Calculated properties

Cs2MgFe(CN)6 (Fm-3m), electrons | HSE06 with spin–orbit coupling | thermopower S with 1e+18 carriers/cm³ at 300 K -640 uV/K | thermopower S with 1e+19 carriers/cm³ at 300 K -442 uV/K | thermopower S with 1e+20 carriers/cm³ at 300 K -251 uV/K | thermopower S with 1e+21 carriers/cm³ at 300 K -101 uV/K
SrCu2O4 (I41/a) | GW (G₀W₀@r²SCAN) | theoretical direct band gap 1.78 eV | Z factor at the valence band edge 0.64 | quasiparticle weight at the conduction band minimum 0.66 | theoretical electronic band gap E_g with SOC included 1.78 eV | theoretical direct band gap with SOC 1.78 eV
Bi2S6O21 (P-1), point defect V_{O}, on the 2i (0.23, 0.7, 0.03) site | DD-RSH-CAM (remark: further charges may be stable) | (2+/0) level relative to the valence band maximum 3.15 eV | (2+/0) level's depth below the conduction band minimum 5.25 eV
Cs2LiNpCl6 (Fm-3m) | r²SCAN+rVV10 | magnetic moment on the neptunium atom 3.67 μ_B
Mg3MnO4 (Pm-3m) | r²SCAN | maximum magnon velocity v_max 15 km s⁻¹
Mn2Pt9Bi (P4/mmm) | r²SCAN with spin–orbit coupling | orbital contribution to the Mn magnetic moment with spins oriented along the c axis 0.020 μ_B | orbital contribution to the Bi magnetic moment with spins oriented along the c axis -0.006 μ_B | Mn orbital moment for magnetization along [110] 0.022 μ_B | Bi orbital moment for magnetization along [110] 0.003 μ_B
C19H12O2S (P-1) | r²SCAN+rVV10 shifted to the HSE06 gap | 589 nm absorption coefficient due to k-conserving transitions 9.5 per μm
monoclinic HfO2 (P21/c), W on Hf's site next to interstitial O | HSE06 (remark: W_Hf–O_i(+2) is lower with its parts further apart) | metastable (3+/2+) level relative to the valence band maximum 0.59 eV | metastable (3+/2+) level's depth below the conduction band minimum 5.13 eV | metastable (2+/+) level relative to the valence band maximum 2.07 eV | metastable (2+/+) level's depth below the conduction band minimum 3.65 eV
Sr2MgSb2 (Cmc21), point defect H_{i} | DD-RSH-CAM | (+/-) level relative to the valence band maximum 0.70 eV | (+/-) level's depth below the conduction band minimum 0.78 eV
Rh2VSi (I4/mmm) | r²SCAN with spin–orbit coupling | orbital contribution to the V magnetic moment with spins oriented along the c axis 0.015 μ_B
Pnma Ni2Ge (100)/C2/c BiVO4 (010) Schottky contact | r²SCAN+rVV10 with HSE06 band edges (remark: this method failed a lab check: a barrier's change between two metals on one substrate) | n-type SBH 0.23 eV
Ba3Cu (Cmcm) | r²SCAN+rVV10 | density of states at the Fermi level 0.57 per eV per atom
MgCdSi2P4 (I-4) | r²SCAN | m* (hole polaron) 0.56 m_0
ordered Mg0.5Zn0.5O (Pna21) | r²SCAN | m* (hole polaron) 9.5 m_0
SrLa2Y (R-3m) | r²SCAN | total magnetic moment per atom 0.0 μB per atom
IrPtZn6 (Fmmm) | r²SCAN | main component V_zz of the EFG tensor at Ir 13.5 ×10²¹ V/m² | η of the EFG at Ir 0.84 | unsigned quadrupole coupling constant (QCC) of Ir 266 MHz | highest Ir NQR frequency 148 MHz | main component V_zz of the EFG tensor at Pt -20.8 ×10²¹ V/m² | η of the EFG at Pt 0.56
zinc-blende GeSi (F-43m), interstitial W | HSE06 | zero-phonon line for electron capture in charge state +1 0.73 eV | reorganization energy for electron capture by the q = +1 defect 0.09 eV | mean energy of the phonons coupled to electron capture by a center of charge +1 31 meV | emission maximum assuming radiative electron capture by a center of charge +1 0.64 eV | luminescence band width at 300 K for capture of an electron by the defect with charge +1 0.17 eV
HfAuSi (Cmcm) | r²SCAN | unsigned quadrupole coupling constant (QCC) of Au 77.0 MHz | highest Au NQR frequency 43.3 MHz | η of the EFG at Si 0.25
CoAlF5 (Immm) | HSE06 | maximum absolute local magnetic moment on Co (atomic-sphere integration) 2.62 μ_B
33R-SiC (R3m), electron carriers | r²SCAN with spin–orbit coupling | thermopower S with 1e+18 carriers/cm³ at 600 K -604 uV/K | thermopower S with 1e+19 carriers/cm³ at 600 K -406 uV/K | thermopower S with 1e+20 carriers/cm³ at 600 K -216 uV/K | thermopower S with 1e+21 carriers/cm³ at 600 K -68 uV/K
MnFeTe4 (P2/m) | r²SCAN with spin–orbit coupling | Mn orbital magnetic moment (spin quantization axis along [1 0 −0.15]) 0.061 μ_B | Fe orbital magnetic moment (spin quantization axis along [1 0 −0.15]) 0.117 μ_B
NiMnSe4 (P2/m) | r²SCAN with spin–orbit coupling | Mn orbital magnetic moment (spin quantization axis along [−0.45 0 1]) 0.029 μ_B | m_orb(Mn) for M ∥ b 0.022 μ_B
Sc2GeI2 (R-3m) | r²SCAN+rVV10 shifted to the HSE06 gap | 589 nm absorption coefficient due to k-conserving transitions 30 per μm
TaMn2Pt9 (P4/mmm) | r²SCAN with spin–orbit coupling | magnetocrystalline anisotropy coefficient -2.51 MJ/m³ | anisotropy energy E_ani -1.4 meV per magnetic atom